First-principles data

## amorphous Ga-Zn oxide (Ga:Zn = 5:1), Ga atom (bonded to 4 O at 1.81 to 1.87 Å) (the highest in coupling of 3 such), defect-free, quenched sample 5
LAK on r2SCAN geometries results
remark: such values missed their lab check; a learned potential made the glass
C_Q (e²qQ/h) of ⁷¹Ga: 12.5 MHz

## amorphous InGaO_x (In/Ga = 1/5), Ga atom (bonded to 6 O; 3.67 Å from the defect) at interstitial H (charge -1; as H on metal; nearest metals Ga at 1.5 Å, Ga at 2.7 Å, Ga at 2.8 Å, Ga at 2.9 Å and Ga at 3.1 Å)
HSE06 on r2SCAN geometries results
remark: such values missed their lab check; a learned potential made the glass; usually not the lowest form at this charge; the sign means little, as η is near 1
C_Q (e²qQ/h) of ⁷¹Ga: 16.3 MHz

## amorphous Ga-Zn oxide (Ga:Zn = 2:1), Ga atom (bonded to 4 O; 3.55 Å from the defect) at an O vacancy holding one H (charge +1; as H on metal; the missing O was bonded to 2 Ga and 1 Zn; nearest metals Ga at 1.7 Å, Zn at 2.0 Å, Ga at 2.5 Å, Zn at 2.9 Å and Ga at 3.1 Å)
HSE06 on r2SCAN geometries results
remark: such values missed their lab check; a learned potential made the glass; includes a lasting rearrangement of the glass
C_Q (e²qQ/h) of ⁷¹Ga: 11.2 MHz

## amorphous InGaO_x (In/Ga = 1/2), Ga atom (bonded to 4 O; to 5 O without the defect; 2.52 Å from the defect) at an O vacancy (charge +2; the missing O was bonded to 1 In and 2 Ga; nearest metals In at 2.4 Å, Ga at 2.5 Å, Ga at 2.6 Å, Ga at 2.8 Å and Ga at 3.2 Å)
HSE06 on r2SCAN geometries results
remark: such values missed their lab check; a learned potential made the glass; includes a lasting rearrangement of the glass
C_Q (e²qQ/h) of ⁷¹Ga: 24.6 MHz